We ran DFT-HSE06 on an Ag-on-Zn substitution adjacent to a N-on-O substitution in B4 zinc oxide (charge +1, spin 1/2, about Cs symmetry, nucleus: O with 1 N at 1.27 Å and 2 Zn at 2.10 Å, 1.27 Å from the atom with the most spin) (remark: this charge is never the stable one; the ground state is unsure) and found that its smallest-magnitude principal value of the ¹⁷O hyperfine tensor is 33.1 MHz, its ¹⁷O principal hyperfine coupling constant (middle by magnitude) is -57.4 MHz, its oxygen-17 hyperfine interaction tensor eigenvalue farthest from zero is -92.8 MHz and its core spin-polarisation contribution to A_iso(¹⁷O) is 56.3 MHz.
We ran DFT-HSE06 on an In-on-Ga substitution adjacent to a Mg-on-Ga substitution in beta-gallium oxide (charge 0, spin 1/2, on the Ga site with 6 O at a mean 2.00 Å and the Ga site with 6 O at a mean 2.00 Å, about C1 symmetry, nucleus: O with 3 Ga at 1.85 to 1.93 Å, 2.75 Å from the atom with the most spin) and found that its smallest-magnitude principal value of the ¹⁷O hyperfine tensor is 0.56 MHz, its ¹⁷O principal hyperfine coupling constant (middle by magnitude) is 0.72 MHz, its oxygen-17 hyperfine interaction tensor eigenvalue farthest from zero is -17.4 MHz and its core spin-polarisation contribution to A_iso(¹⁷O) is 4.73 MHz.
When a Hf-on-Zr substitution adjacent to a Ti-on-Zr substitution in monoclinic zirconia (charge -2, spin 1, about C1 symmetry, nucleus: O with 2 Zr at 2.11 to 2.20 Å, 1 Hf at 2.12 Å and 1 Ti at 2.31 Å, 2.31 Å from the atom with the most spin) is calculated with DFT-HSE06, the smallest-magnitude principal value of the ¹⁷O hyperfine tensor is 0.89 MHz, the ¹⁷O principal hyperfine coupling constant (middle by magnitude) is 1.55 MHz, the oxygen-17 hyperfine interaction tensor eigenvalue farthest from zero is 2.45 MHz and the core spin-polarisation contribution to A_iso(¹⁷O) is 0.06 MHz.
When S on O's site next to Sn on Hf's site in monoclinic HfO2 [P21/c] (charge +1, spin 1/2, on the O site with 3 Hf at a mean 2.08 Å, about C1 symmetry, nucleus: O with 4 Hf at 2.15 to 2.24 Å, 2.84 Å from the atom with the most spin) is calculated with DFT-HSE06 (remark: this charge is never the stable one), the smallest-magnitude principal value of the ¹⁷O hyperfine tensor is -5.20 MHz, the ¹⁷O principal hyperfine coupling constant (middle by magnitude) is -5.25 MHz, the oxygen-17 hyperfine interaction tensor eigenvalue farthest from zero is -23.9 MHz and the core spin-polarisation contribution to A_iso(¹⁷O) is 5.08 MHz.
We ran DFT-HSE06 on a C-on-Al substitution adjacent to a Mg-on-Al substitution in alpha-alumina (charge +3, spin 3/2, about C1 symmetry, nucleus: O with 3 Al at 1.86 to 2.00 Å, 2.77 Å from the atom with the most spin) (remark: the ground state is unsure) and found that its smallest-magnitude principal value of the ¹⁷O hyperfine tensor is 17.7 MHz, its ¹⁷O principal hyperfine coupling constant (middle by magnitude) is 19.2 MHz, its oxygen-17 hyperfine interaction tensor eigenvalue farthest from zero is -91.4 MHz and its core spin-polarisation contribution to A_iso(¹⁷O) is 31.4 MHz.
When an Y-on-Zr substitution adjacent to a vacancy on the O sublattice in tetragonal zirconium silicate [I4_1/amd] (charge 0, spin 1/2, about Cs symmetry, nucleus: O with 1 Si at 1.62 Å, 1 Zr at 2.12 Å and 1 Y at 2.34 Å, 3.53 Å from the atom with the most spin, mean of 2 alike) is calculated with DFT-HSE06 (remark: this charge is never the stable one), the smallest-magnitude principal value of the ¹⁷O hyperfine tensor is -2.20 MHz, the ¹⁷O principal hyperfine coupling constant (middle by magnitude) is -2.30 MHz, the oxygen-17 hyperfine interaction tensor eigenvalue farthest from zero is -7.56 MHz and the core spin-polarisation contribution to A_iso(¹⁷O) is 1.24 MHz.
When a Bi-on-Y substitution in bixbyite yttrium oxide (charge +1, spin 1/2, on the Y site with 6 O at a mean 2.28 Å, about S6 symmetry, nucleus: O with 1 Bi at 2.26 Å and 3 Y at 2.29 to 2.37 Å, 2.26 Å from the atom with the most spin, mean of 6 alike) is calculated with DFT-HSE06 (remark: this charge is never the stable one), the smallest-magnitude principal value of the ¹⁷O hyperfine tensor is -20.1 MHz, the ¹⁷O principal hyperfine coupling constant (middle by magnitude) is -20.3 MHz, the oxygen-17 hyperfine interaction tensor eigenvalue farthest from zero is -80.9 MHz and the core spin-polarisation contribution to A_iso(¹⁷O) is 16.6 MHz.
When Mg on Hf's site next to Si on Hf's site in HfZrO4 [Pc] (polar orthorhombic phase, Hf and Zr in alternate (001) planes, charge -1, spin 1/2, about C1 symmetry, nucleus: O with 2 Hf at 2.08 to 2.15 Å, 1 Zr at 2.20 Å and 1 O at 2.34 Å, 2.34 Å from the atom with the most spin) is calculated with DFT-HSE06 (remark: this charge is never the stable one), the smallest-magnitude principal value of the ¹⁷O hyperfine tensor is -5.63 MHz, the ¹⁷O principal hyperfine coupling constant (middle by magnitude) is -6.42 MHz, the oxygen-17 hyperfine interaction tensor eigenvalue farthest from zero is -113 MHz and the core spin-polarisation contribution to A_iso(¹⁷O) is 30.6 MHz.
We ran DFT-HSE06 on a C-on-O substitution adjacent to Li in an interstitial position in α-quartz silica [P3_221] (charge 0, spin 1/2, about C1 symmetry, nucleus: O with 2 Si at 1.60 Å, 2.79 Å from the atom with the most spin) and found that its smallest-magnitude principal value of the ¹⁷O hyperfine tensor is -0.21 MHz, its ¹⁷O principal hyperfine coupling constant (middle by magnitude) is -0.34 MHz, its oxygen-17 hyperfine interaction tensor eigenvalue farthest from zero is -9.68 MHz and its core spin-polarisation contribution to A_iso(¹⁷O) is 2.30 MHz.
We ran DFT-HSE06 on a Mg-on-Ge substitution in α-quartz germanium dioxide [P3_121] (charge +1, spin 3/2, about C2 symmetry, nucleus: O with 1 Ge at 1.75 Å and 1 Mg at 1.90 Å, 3.06 Å from the atom with the most spin, mean of 2 alike) (remark: a lower, rearranged state exists; the ground state is unsure) and found that its smallest-magnitude principal value of the ¹⁷O hyperfine tensor is 14.2 MHz, its ¹⁷O principal hyperfine coupling constant (middle by magnitude) is 14.6 MHz, its oxygen-17 hyperfine interaction tensor eigenvalue farthest from zero is -60.5 MHz and its core spin-polarisation contribution to A_iso(¹⁷O) is 21.8 MHz.
We ran DFT-HSE06 on a Fe-on-La substitution in hexagonal lanthanum oxide (charge +3, spin 2, about C1 symmetry, nucleus: O with 1 Fe at 1.71 Å and 3 La at 2.63 to 2.87 Å, 1.71 Å from the atom with the most spin) (remark: this charge is never the stable one; a lower, rearranged state exists) and found that its smallest-magnitude principal value of the ¹⁷O hyperfine tensor is 8.48 MHz, its ¹⁷O principal hyperfine coupling constant (middle by magnitude) is -17.9 MHz, its oxygen-17 hyperfine interaction tensor eigenvalue farthest from zero is -18.7 MHz and its core spin-polarisation contribution to A_iso(¹⁷O) is 4.63 MHz.
We ran DFT-HSE06 on an Al-on-Ti substitution adjacent to a F-on-O substitution in anatase titanium dioxide (charge +1, spin 1/2, about C1 symmetry, nucleus: O with 1 Al at 1.84 Å and 2 Ti at 1.90 to 1.98 Å, 2.65 Å from the atom with the most spin) (remark: a lower, rearranged state exists) and found that its smallest-magnitude principal value of the ¹⁷O hyperfine tensor is -2.44 MHz, its ¹⁷O principal hyperfine coupling constant (middle by magnitude) is -2.60 MHz, its oxygen-17 hyperfine interaction tensor eigenvalue farthest from zero is -22.2 MHz and its core spin-polarisation contribution to A_iso(¹⁷O) is 5.34 MHz.